Simulation summary

We ran GGA-PBEsol on ordered AuTe0.25Se0.25S1.5 in No. 1 and found that its onset of strong absorption (10 per μm) is 1.155 eV, its reflectance at 589 nm is 41.65 %, its refractive index at 589 nm is 3.619, its extinction coefficient at 589 nm is 1.863, its refractive index at 193 nm is 1.747 and its extinction coefficient at 193 nm is 1.785.
We ran DD-RSH-CAM on barium bismuth niobate in No. 139 and found that its onset of strong absorption (10 per μm) is 5.076 eV, its reflectance at 589 nm is 15.47 %, its refractive index at 589 nm is 2.297, its extinction coefficient at 589 nm is 0.000, its refractive index at 193 nm is 3.348 and its extinction coefficient at 193 nm is 1.061.
We ran r²SCAN on Li2SiSe3 in No. 36 and found that its onset of strong absorption (10 per μm) is 3.383 eV, its reflectance at 589 nm is 17.31 %, its refractive index at 589 nm is 2.425, its extinction coefficient at 589 nm is 0.000, its refractive index at 193 nm is 2.377 and its extinction coefficient at 193 nm is 1.615.
When Li2AgF3 in No. 164 (under 1.5 GPa) is calculated with LDA, the onset of strong absorption (10 per μm) is 3.671 eV, the reflectance at 589 nm is 9.717 %, the refractive index at 589 nm is 1.906, the extinction coefficient at 589 nm is 0.001, the refractive index at 193 nm is 1.347 and the extinction coefficient at 193 nm is 0.545.